First-principles data

Si [Fd-3m, No. 227], substitutional Ta on the Si site at a perfect screw dislocation, Burgers vector 1/2⟨110⟩, line along ⟨110⟩, core structure: glide set, reconstructed with a double period, one defect per 15.4 Å of line
functional: HSE06 on r²SCAN geometries
remark: not checked against measurements
ground-state charge of the core-segregated defect with EF at the middle of the band gap: 0.00 e
equilibrium charge state q in the bulk for EF = E_VBM + Eg/2: 0.00 e
charge transition level ε(+1/0) at the dislocation core, relative to the bulk VBM: 0.30 eV
charge transition level ε(0/-1) at the dislocation core, relative to the bulk VBM: 0.83 eV
charge transition level ε(+1/0) in the bulk, relative to the VBM: 0.36 eV
charge transition level ε(0/-1) in the bulk, relative to the VBM: 0.81 eV